DFT results

GGA-PBEsol gives β-TaNO in P21/c (+0.8% biaxial strain in the (010) plane) an energy relative to the unstrained cell of 2.130 meV/atom and a mean in-plane stress, positive in tension of 4.016 GPa. PET-OMat-S (machine-learned potential) gives zinc blende boron monophosphide in F-43m (-2% biaxial strain parallel to (110)) an energy relative to the unstrained cell of 11.90 meV/atom and a mean in-plane stress, positive in tension of -8.430 GPa.